{"compound": "bare Al(111)", "system": "ordered monolayer of the phosphonic acid C11H25O4P (R-PO(OH)2 → RPO3H* + ½ H2, R = 11-hydroxyundecyl), 4.15 molecules per nm², 2 per cell", "method": "optB88-vdW on rev-vdW-DF2 geometries", "remark": "not checked against measurements; noisy by about 0.05 eV", "work function of the bare surface [eV]": 4.21}